Hf$_{2}$NiP [No. 38] by GGA-PBEsol => intrinsic (phonon-limited) resistivity along the easy transport direction at 300 K 32.90 μΩ cm, resistivity anisotropy ρ$_{max}$/ρ$_{min}$ 3.14, Ziman resistivity ρ$_{e}$-ph at T = 77 K 9.89 μΩ cm, phonon-limited temperature coefficient of resistivity α (300 K) 0.35 % per K, Drude scattering time τ at 300 K 8.2 fs, unscreened plasma energy ħω_p calculated with the PBEsol functional 3.34 eV
MgIn [No. 123] by r²SCAN => intrinsic (phonon-limited) resistivity along the easy transport direction at 300 K 5.06 μΩ cm, resistivity anisotropy ρ$_{max}$/ρ$_{min}$ 1.23, phonon-limited resistivity at 77 K from the Ziman formula (r2SCAN) 1.09 μΩ cm, temperature coefficient of the phonon-limited resistivity at 300 K in r2SCAN 0.35 % per K, τ$_{Drude}$ (300 K, r2SCAN) 9.8 fs, plasma energy ħω_p (r2SCAN) 9.63 eV
CsCl-type TbTl by GGA-PBEsol => intrinsic (phonon-limited) resistivity along the easy transport direction at 300 K 35.02 μΩ cm, resistivity anisotropy ρ$_{max}$/ρ$_{min}$ 1.00, Ziman resistivity ρ$_{e}$-ph at T = 77 K 7.93 μΩ cm, phonon-limited temperature coefficient of resistivity α (300 K) 0.34 % per K, Drude scattering time τ at 300 K 8.6 fs, unscreened plasma energy ħω_p calculated with the PBEsol functional 4.02 eV
LaCoGe$_{3}$ [No. 107] by GGA-PBEsol => intrinsic (phonon-limited) resistivity along the easy transport direction at 300 K 24.68 μΩ cm, resistivity anisotropy ρ$_{max}$/ρ$_{min}$ 1.07, resistivity of a square wire of width 8 nm at 300 K 42.1 μΩ cm
SrPd$_{2}$Cd$_{2}$ [No. 139] by r²SCAN => intrinsic (phonon-limited) resistivity along the easy transport direction at 300 K 7.57 μΩ cm, resistivity anisotropy ρ$_{max}$/ρ$_{min}$ 1.47, phonon-limited resistivity at 77 K from the Ziman formula (r2SCAN) 1.74 μΩ cm, temperature coefficient of the phonon-limited resistivity at 300 K in r2SCAN 0.345 % per K, τ$_{Drude}$ (300 K, r2SCAN) 23.5 fs, plasma energy ħω_p (r2SCAN) 4.96 eV
Mg$_{4}$Ag$_{3}$Bi [No. 123] by GGA-PBEsol => intrinsic (phonon-limited) resistivity along the easy transport direction at 300 K 9.55 μΩ cm, resistivity anisotropy ρ$_{max}$/ρ$_{min}$ 2.22, Ziman resistivity ρ$_{e}$-ph at T = 77 K 2.57 μΩ cm, phonon-limited temperature coefficient of resistivity α (300 K) 0.34 % per K, Drude scattering time τ at 300 K 10.3 fs, unscreened plasma energy ħω_p calculated with the PBEsol functional 6.37 eV
CaPd$_{2}$Si$_{2}$ [No. 139] by r²SCAN => intrinsic (phonon-limited) resistivity along the easy transport direction at 300 K 15.09 μΩ cm, resistivity anisotropy ρ$_{max}$/ρ$_{min}$ 1.35, phonon-limited resistivity at 77 K from the Ziman formula (r2SCAN) 2.82 μΩ cm, temperature coefficient of the phonon-limited resistivity at 300 K in r2SCAN 0.373 % per K, τ$_{Drude}$ (300 K, r2SCAN) 9.4 fs, plasma energy ħω_p (r2SCAN) 5.33 eV
TiCuSiAs [No. 129] by GGA-PBEsol => intrinsic (phonon-limited) resistivity along the easy transport direction at 300 K 21.85 μΩ cm, resistivity anisotropy ρ$_{max}$/ρ$_{min}$ 2.64, Ziman resistivity ρ$_{e}$-ph at T = 77 K 2.51 μΩ cm, phonon-limited temperature coefficient of resistivity α (300 K) 0.41 % per K, Drude scattering time τ at 300 K 20.3 fs, unscreened plasma energy ħω_p calculated with the PBEsol functional 2.95 eV
Fe3Rh [Fm-3m] by GGA-PBEsol => intrinsic (phonon-limited) resistivity along the easy transport direction at 300 K 7.36 μΩ cm, mean spin polarization of the phonon-limited electrical conductivity 74 %, magnitude of the mean phonon-limited current spin polarization 74 %, largest phonon-limited transport spin polarisation along any direction 74 %
LaYIrI [No. 164] by GGA-PBEsol => intrinsic (phonon-limited) resistivity along the easy transport direction at 300 K 37.77 μΩ cm, resistivity anisotropy ρ$_{max}$/ρ$_{min}$ 5.18, Ziman resistivity ρ$_{e}$-ph at T = 77 K 10.94 μΩ cm, phonon-limited temperature coefficient of resistivity α (300 K) 0.34 % per K, Drude scattering time τ at 300 K 25.4 fs, unscreened plasma energy ħω_p calculated with the PBEsol functional 1.93 eV
BaNi$_{2}$Zn$_{3}$Al$_{6}$ [No. 191] by GGA-PBEsol => intrinsic (phonon-limited) resistivity along the easy transport direction at 300 K 14.29 μΩ cm, resistivity anisotropy ρ$_{max}$/ρ$_{min}$ 2.33, Ziman resistivity ρ$_{e}$-ph at T = 77 K 3.64 μΩ cm, phonon-limited temperature coefficient of resistivity α (300 K) 0.37 % per K, Drude scattering time τ at 300 K 12.8 fs, unscreened plasma energy ħω_p calculated with the PBEsol functional 4.07 eV
Zr2InC MAX phase [P63/mmc] by GGA-PBEsol => intrinsic (phonon-limited) resistivity along the easy transport direction at 300 K 10.76 μΩ cm, resistivity anisotropy ρ$_{max}$/ρ$_{min}$ 5.08, resistivity of a square wire of width 8 nm at 300 K 21.4 μΩ cm
Li$_{2}$PtH$_{2}$ [No. 71] by GGA-PBEsol => intrinsic (phonon-limited) resistivity along the easy transport direction at 300 K 3.41 μΩ cm, resistivity anisotropy ρ$_{max}$/ρ$_{min}$ 22.82, Ziman resistivity ρ$_{e}$-ph at T = 77 K 0.80 μΩ cm, phonon-limited temperature coefficient of resistivity α (300 K) 0.462 % per K, Drude scattering time τ at 300 K 45.0 fs, unscreened plasma energy ħω_p calculated with the PBEsol functional 4.27 eV
LuIn$_{2}$ [No. 65] by GGA-PBEsol => intrinsic (phonon-limited) resistivity along the easy transport direction at 300 K 13.18 μΩ cm, resistivity anisotropy ρ$_{max}$/ρ$_{min}$ 1.76, Ziman resistivity ρ$_{e}$-ph at T = 77 K 3.77 μΩ cm, phonon-limited temperature coefficient of resistivity α (300 K) 0.34 % per K, Drude scattering time τ at 300 K 12.2 fs, unscreened plasma energy ħω_p calculated with the PBEsol functional 4.67 eV
Ni$_{3}$In$_{2}$Ga [No. 191] by r²SCAN => intrinsic (phonon-limited) resistivity along the easy transport direction at 300 K 3.07 μΩ cm, resistivity anisotropy ρ$_{max}$/ρ$_{min}$ 8.50, phonon-limited resistivity at 77 K from the Ziman formula (r2SCAN) 1.13 μΩ cm, temperature coefficient of the phonon-limited resistivity at 300 K in r2SCAN 0.36 % per K, τ$_{Drude}$ (300 K, r2SCAN) 24.3 fs, plasma energy ħω_p (r2SCAN) 5.19 eV
Co$_{3}$SnGe$_{2}$ [No. 191] by GGA-PBEsol => intrinsic (phonon-limited) resistivity along the easy transport direction at 300 K 3.38 μΩ cm, resistivity anisotropy ρ$_{max}$/ρ$_{min}$ 15.77, resistivity of a square wire of width 8 nm at 300 K 5.3 μΩ cm